Calculated properties

| Formula | Space group | System | Functional | Result |
|---|---|---|---|---|
| LaIrB | Cmce, orthorhombic | - | r²SCAN | net magnetization 0.00 μ_B/atom |
| Rb3KLi2Fe2F12 | P4/nmm | - | r²SCAN | net magnetization 0.00 μ_B/atom |
| MgHf2N3 | P-3m1, trigonal | spin-orbit: if heavy | the Boltzmann equation for a metal (on r²SCAN's electron-phonon coupling, with PBEsol's spin-orbit correction) | ρph(300 K) from r2SCAN with any SOC correction 55.21 micro-ohm cm; ρel-ph (T = 300 K, lowest-resistivity direction) 41.01 micro-ohm cm; resistivity anisotropy ρ_max/ρ_min 4.38; electronic mean free path ℓ at T = 300 K from r²SCAN, with any spin–orbit coupling correction included 3.3 nm; r2SCAN Drude scattering time τ of electrons at 300 K, including any SOC correction 4.1 fs; ρ(300 K) for 8 nm × 8 nm wire (r2SCAN, SOC-corrected where applicable) 53.6 micro-ohm cm |
| LaIr2Au3 | P6/mmm | - | r²SCAN | net magnetization 0.00 μ_B/atom |
| Zn3SiO5 | P21 | - | r²SCAN | minimum principal piezoelectric strain coefficient for a field along the polar axis -5.9 pC/N; largest squared coupling factor of the thickness-shear mode 11.3 %; max. clamped-film piezoelectric constant e31,f 0.85 C m⁻²; largest ratio of the squared effective piezoelectric coefficient e31,f to the absolute permittivity 10.9 GPa |
| FeGaRh2O6 | Pc | - | r²SCAN+U | G-modulus 90 GPa; Young modulus 240 GPa |
| CaPt3O7 | R-3, rhombohedral | - | r²SCAN | calculated density 8.25 g/cc; energy above the lowest-energy combination of other phases 85 meV/atom; cohesive energy of the solid 4.63 eV/atom |
| Na3Zr4Se7 | C2/m, monoclinic | - | r²SCAN | spectral width of the hyperbolic region 0.77 eV; C* 25; L* value 64; CIE a* 7; CIELAB b* 24; lowest of the three principal plasma energies 1.01 eV |